{"compound": "LiO", "space_group": "P6̄2m, hexagonal", "system": "+3% uniaxial strain along [1-100], other dimensions held", "method": "PBEsol", "energy relative to the unstrained cell [meV/atom]": 3.082, "uniaxial stress, positive in tension [GPa]": 4.787}